At the r2SCAN level, hexagonal Ti2FeB6 [P6/mmm, hexagonal] shows an enthalpy of formation of -0.74 eV/atom.
According to r2SCAN+rVV10, monoclinic BiTeS4 [C2, monoclinic] has an enthalpy of formation of -0.13 eV/atom.
According to r2SCAN+rVV10, YAl3S6 [Cc] has an enthalpy of formation of -1.44 eV/atom.
At the r2SCAN+rVV10 level, hexagonal Hf6AlP2 [P-62m, hexagonal] shows an enthalpy of formation of -0.83 eV/atom.
According to r2SCAN, orthorhombic Ta5C3 [Pbca, orthorhombic] has an enthalpy of formation of -0.67 eV/atom.
At the PBEsol level, hexagonal CoNi [P-6m2, hexagonal] shows an enthalpy of formation of 0.00 eV/atom.
At the r2SCAN level, trigonal CrTiSe2 [P-3m1, trigonal] shows an enthalpy of formation of -0.96 eV/atom.
At the r2SCANh level, rhombohedral Rb3Au3Bi2 [R-3m, rhombohedral] shows an enthalpy of formation of -0.46 eV/atom.
At the r2SCAN level, V2SnC MAX phase shows an enthalpy of formation of -0.39 eV/atom.
According to r2SCAN+rVV10, triclinic Sc2SiTe5 [P1, triclinic] has an enthalpy of formation of -0.92 eV/atom.
At the r2SCAN level, orthorhombic La3Ag3Al2 [Cmcm, orthorhombic] shows an enthalpy of formation of -0.36 eV/atom.
At the r2SCAN+U level, orthorhombic ZrV2O5 [Cmc21, orthorhombic] shows an enthalpy of formation of -2.95 eV/atom.
At the r2SCAN+rVV10 level, monoclinic Ca3RhBi3 [P21/m, monoclinic] shows an enthalpy of formation of -0.78 eV/atom.
According to r2SCAN, orthorhombic PaReN3 [Pnma, orthorhombic] has an enthalpy of formation of -1.05 eV/atom.
At the r2SCAN level, monoclinic TaMoO [C2, monoclinic] shows an enthalpy of formation of -1.48 eV/atom.
At the PBEsol level, rhombohedral Sc4Fe2NiBe [R-3m, rhombohedral] shows an enthalpy of formation of -0.21 eV/atom.
According to r2SCAN+rVV10, cubic Ta3Bi [Pm-3n, cubic] has an enthalpy of formation of 0.16 eV/atom.
According to r2SCAN, orthorhombic manganese thiogallate (MnGa2S4) [Pna21, orthorhombic] has an enthalpy of formation of -0.92 eV/atom.
According to r2SCAN+rVV10, monoclinic ScTaS4 [P21/c, monoclinic] (treated as non-magnetic) has an enthalpy of formation of -1.47 eV/atom.
According to r2SCAN, CuTiMoS4 [Imma] has an enthalpy of formation of -1.02 eV/atom.
At the r2SCAN level, orthorhombic Cs2Au2Sn [Fdd2, orthorhombic] shows an enthalpy of formation of -0.43 eV/atom.
According to r2SCAN, monoclinic NaAlTe2 [C2/m, monoclinic] has an enthalpy of formation of -0.80 eV/atom.
According to HSE06, tetragonal CuMgNi2O4 [I4/mcm, tetragonal] has an enthalpy of formation of -1.60 eV/atom.
At the r2SCAN+D4 level, trigonal Bi6Po2Te4Se3 [P-3m1, trigonal] shows an enthalpy of formation of -0.32 eV/atom.
According to r2SCAN+rVV10, rhombohedral Ni2GeTe5 [R-3m, rhombohedral] has an enthalpy of formation of -0.19 eV/atom.
At the r2SCAN level, orthorhombic Ag2InGe [Cmcm, orthorhombic] shows an enthalpy of formation of 0.00 eV/atom.
According to r2SCAN, Sc2Se3 [Fddd] has an enthalpy of formation of -1.97 eV/atom.
According to r2SCAN, rhombohedral Y2MnAl3 [R-3m, rhombohedral] has an enthalpy of formation of -0.51 eV/atom.
According to r2SCAN, monoclinic CaSn(CO3)2 [P21/c, monoclinic] has an enthalpy of formation of -1.90 eV/atom.
According to r2SCAN+rVV10, Cu2MnHfS4 [Pmc21] has an enthalpy of formation of -1.05 eV/atom.
At the r2SCAN+rVV10 level, orthorhombic MgZn2Be2Te5 [Pna21, orthorhombic] shows an enthalpy of formation of -0.58 eV/atom.
According to r2SCAN+rVV10, hexagonal Ti2Nb7WSe16 [P-6m2, hexagonal] has an enthalpy of formation of -1.09 eV/atom.